Simulation summary

RPBE run on N diffusion along the coincidence interface of Mo(001) with TiN(001), matched at 8:9 surface cells, rotated by 45°, TiN strained by -0.7% and -0.7% (remark: the same calculation in r2SCAN missed its lab check; an idealized interface) finished: energy of N in the substitutional position above its ground-state configuration there = 0.00 eV, relative energy of interstitial N, referenced to the most stable N state there = 0.14 eV